Simulation summary

At the transition-state theory on RPBE//r2SCAN+rVV10 level, the etch step F2(g) → F (on a further Si) + F (on its neighbour Si and a further Si), with the surface's Si-Si parted (the first reaction of F2 near the Si-Si back bond of (*Si)3SiF) on Si(111) capped by a monolayer of F, one on each topmost Si (1.15 nm² surface cell) (remark: r2SCAN+rVV10 missed its lab check on barriers; another bond may react more easily) shows a lg(r/s⁻¹) per free surface site at 25 °C, starting from the gas at a pressure of 1 Torr of -6.7, a lg(r/s⁻¹) per free surface site at 250 °C, starting from the gas at a pressure of 1 Torr of -2.4 and a lg(r/s⁻¹) per free surface site at 600 °C, starting from the gas at a pressure of 1 Torr of 0.0.